First-principles data

With r2SCAN with HSE06 band edges, we obtain for the zinc sulfide (110)–trivanadium silicide interface (remark: this method failed a lab check: a barrier's change between two contacts on one III–V crystal; this method failed a lab check: a barrier's change between two nitrides or other such compounds on Si or Ge) an n-type Schottky barrier height of 1.98 eV and a p-type Schottky barrier height of 1.37 eV.
Calculations on a cubic yttrium phosphide (100) contact to orthorhombic strontium stannate (010) with r2SCAN+rVV10 with HSE06 band edges (remark: this method failed a lab check: a barrier's change between two metals on one substrate) yield an n-type Schottky barrier height of -0.163 eV and a p-type Schottky barrier height of 3.74 eV.
Calculations on a hexagonal Ti2GaC(0001) contact to rhombohedral indium fluoride (10-14), fit 2 with r2SCAN+rVV10 with HSE06 band edges (remark: this method failed a lab check: a barrier's change between two metals on one substrate) yield an n-type Schottky barrier height of 0.0328 eV and a p-type Schottky barrier height of 6.40 eV.
With r2SCAN+rVV10 with HSE06 band edges, we obtain for a face-centered cubic rhodium(111) contact to rhombohedral alumina(0001), fit 3 (remark: this method failed a lab check: a barrier's change between two metals on one substrate) an n-type Schottky barrier height of 5.53 eV and a p-type Schottky barrier height of 2.66 eV.
Calculations on the single-layer gallium(II) sulfide/indium(001) interface with r2SCAN+rVV10 with HSE06 band edges (remark: this method failed a lab check: a barrier's change between two contacts, against spectra) yield an n-type Schottky barrier height of 0.507 eV and a p-type Schottky barrier height of 2.77 eV.
With r2SCAN+rVV10 with HSE06 band edges, we obtain for the single-layer tungsten diselenide/titanium(0001) interface (remark: this method failed a lab check: a barrier's change between two contacts, against spectra) an n-type Schottky barrier height of 0.747 eV and a p-type Schottky barrier height of 1.00 eV.
With r2SCAN+rVV10 with HSE06 band edges, we obtain for a tetragonal tantalum dioxide (101) contact to tin selenide (100) [Pnma], fit 2 (remark: this method failed a lab check: a barrier's change between two metals on one substrate) an n-type Schottky barrier height of -0.287 eV and a p-type Schottky barrier height of 1.27 eV.
With r2SCAN+rVV10 with HSE06 band edges, we obtain for the single-layer hafnium diselenide/magnesium(10-10) interface (remark: this method failed a lab check: a barrier's change between two contacts, against spectra) an n-type Schottky barrier height of 0.161 eV and a p-type Schottky barrier height of 0.975 eV.
With r2SCAN+rVV10 with HSE06 band edges, we obtain for nickel(001) on alumina(100) (β-gallia structure) an n-type Schottky barrier height of 2.44 eV. Experimentally, Ni on Al2O3 has a Schottky barrier for electrons of 3.5 eV (approximate, MOCVD film on GaN, reverse bias -1 V, thermal I-V activation energy).
Calculations on Cmce Ga(001) on P63/mmc BN(0001) with r2SCAN+rVV10 with HSE06 band edges (remark: this method failed a lab check: a barrier's change between two metals on one substrate) yield an n-type Schottky barrier height of 2.61 eV and a p-type Schottky barrier height of 2.91 eV.
With r2SCAN with HSE06 band edges, we obtain for the germanium(110)–rhenium interface an n-type Schottky barrier height of 0.388 eV and a p-type Schottky barrier height of 0.264 eV.
With r2SCAN+rVV10 with HSE06 band edges, we obtain for a cubic iron(111) contact to 4H-CdBr2(0001) [4H polytype] (remark: this method failed a lab check: a barrier's change between two metals on one substrate) an n-type Schottky barrier height of 0.0573 eV and a p-type Schottky barrier height of 3.83 eV.
Calculations on a cubic YZn(100) contact to tetragonal copper cadmium tin sulfide (001) with r2SCAN+rVV10 with HSE06 band edges (remark: this method failed a lab check: a barrier's change between two metals on one substrate) yield an n-type Schottky barrier height of 0.00355 eV and a p-type Schottky barrier height of 1.07 eV.
Calculations on Fd-3m LaPt2(100) on I-42d CuAlTe2(001) with r2SCAN+rVV10 with HSE06 band edges (remark: this method failed a lab check: a barrier's change between two metals on one substrate) yield an n-type Schottky barrier height of 1.11 eV and a p-type Schottky barrier height of 0.999 eV.
With r2SCAN+rVV10 with HSE06 band edges, we obtain for a body-centered cubic sodium(111) contact to rhombohedral cadmium chloride (0001) (remark: this method failed a lab check: a barrier's change between two metals on one substrate) an n-type Schottky barrier height of -0.0315 eV and a p-type Schottky barrier height of 4.89 eV.
With r2SCAN+rVV10 with HSE06 band edges, we obtain for a hexagonal holmium(10-10) contact to CrVO4-type indium vanadate (011) (remark: this method failed a lab check: a barrier's change between two metals on one substrate; 4f levels left out) an n-type Schottky barrier height of 0.575 eV and a p-type Schottky barrier height of 4.07 eV.